First-principles data

At the DFT (PBEsol) level, Mg3La3Cu2AuZn3 [Imm2] shows a longitudinal speed of sound in a polycrystal of 3.809 km/s, a transverse speed of sound in a polycrystal of 1.892 km/s and an elastic Debye temperature of 229.7 K.

According to DFT (PBEsol), AgAl6Co4Rh [I4/mmm, No. 139] has a longitudinal speed of sound in a polycrystal of 6.737 km/s, a transverse speed of sound in a polycrystal of 3.773 km/s and an elastic Debye temperature of 541.6 K.

According to DFT (PBEsol), FeO3V [R3, No. 146] has a longitudinal speed of sound in a polycrystal of 6.821 km/s, a transverse speed of sound in a polycrystal of 3.218 km/s and an elastic Debye temperature of 509.3 K.

At the DFT (PBEsol) level, Nb4Rh4SbSn3 [P-43m, No. 215] shows a longitudinal speed of sound in a polycrystal of 5.340 km/s, a transverse speed of sound in a polycrystal of 2.663 km/s and an elastic Debye temperature of 332.2 K.